| crystal | space group | system | theory | remark | net magnetic moment μ [μB/atom] |
|---|---|---|---|---|---|
| Cu3Cr | Pm-3m | - | WC | not the ground state | 1.0 |
| TaCrSiC3 | P3m1 | on the lattice of TaMoSiC3 | r2SCAN meta-GGA | - | 0.4 |